According to rev-vdW-DF2, the band of the bend of OH bonded to Si (mixed with the C-C stretch of CH3 bonded to C; rock of CH3 bonded to C; 2 modes per cell) at the reacting site after the step O-SiMe3* + AlMe2(OiPr) → O-AlMe(OiPr)* + SiMe4 (earlier: SiMe3(NMe2) binds at O-H and loses NMe2 as HNMe2) on (101)-oriented alpha-cristobalite SiO₂ with 4.9 Q3 Si-OH surface sites per nm² (lateral cell size 1.6 nm²) (remark: not checked against measurements; the product may have lower forms) has an integrated IR absorption intensity per cell, polarised along the surface normal of 39 km/mol.